First-principles data

Within BEEF-vdW, Sc₂InSe(112̄0) (space group P6₃/mmc, no. 194) (t_film = 5.4 Å) is found to have a density of states within about 0.2 eV of the Fermi level of 1.002 states/eV per atom.

A neutral Al-on-Ga antisite in GaAl5 (space group P-3m1) (24-atom cell) was studied in optB86b-vdW, where its density of states within about 0.4 eV of the Fermi level equals 0.408 states/eV per atom.

The (11-20) surface of ScAgTe2 (space group R3m) (8.4 Å film) was studied in HISS+SOC, where its computed smallest direct gap equals 2.086 eV.

Within PET-OMAD-S (machine-learned potential), Hf₅TaC₆ (space group C2/m, no. 12) is found to have a bulk modulus of 243 GPa.

A neutral bromine monovacancy (4-fold site) in Na₃Tl₂Br₅ (space group C2/m, no. 12) (30-site supercell) was studied in BEEF-vdW, where its net spin moment of the cell equals 1 μB and its largest spin moment on one atom equals 0.075 μB.

TaNb (space group R3̄m, no. 166) was studied in MACE-MPA-0 (machine-learned potential), where its bulk modulus equals 207 GPa.

Antimony replacing sulfur in Rb₂Cu₂STe (space group Amm2, no. 38) (substitution level 1/6) was studied in DD-r2SCANH (remark: doubtful), where its computed widest gap near the Fermi level equals 2.027 eV.

The (010) surface of Mg2Ir2Al (space group Immm) (5.6 Å film) was studied in hybrid DFT (HSE06), where its computed band gap equals 0.00 eV.

Within DFT-PBEsol, the (100) surface of CdHg4Se3Te2 (space group Imm2) (6.7 Å film) is found to have an ionization potential of 5.06 eV.

Within MS-PBEl, CaMgLa4Se5S (space group Pm) is found to have a density of states within about 0.4 eV of the Fermi level of 0.369 states/eV per atom and an energy of mixing from CaMgLa4S6 and CaMgLa4Se6 in the P2/m structure of 14.00 meV/atom.

Within DFT (r2SCAN), Ti₃Ni₄Ge₂Si₂ (space group Immm, no. 71) is found to have a lattice constant a of 3.730 Å, a lattice constant b of 6.334 Å, a lattice constant c of 12.29 Å, a density of 6.631 g/cm³, a mean distance to the nearest neighbour of 2.395 Å and a mean distance from Si to its 6 nearest neighbours of 2.291 Å.

Within r2SCAN+D3(BJ), GeNO₂ (space group Pm, no. 6) is found to have a lattice constant a of 4.933 Å, a lattice constant b of 2.974 Å and a lattice constant c of 8.122 Å.